| Compound | System | Method | Remark | Areal density of O-O bonds [per nm²] | Shortest length of O-O bonds [Å] | Mean length of O-O bonds [Å] |
|---|---|---|---|---|---|---|
| short-circuited RuO₂(100)/Pca2_1-Hf₀.₅Zr₀.₅O₂(001)/RuO₂(100) heterostructure with each electrode terminated by its O plane | 8 cation planes thick, ordered alloy, rutile RuO2 strained to fit the film, abrupt single-domain model, polarization counted from cubic fluorite, with 1 O added for each outermost cation at its top interface, polarized toward the top interface, at the interface that the polarization points toward | r²SCAN+rVV10 | not checked against measurements; the film reconstructed here | 1.3 | 1.42 | 1.42 |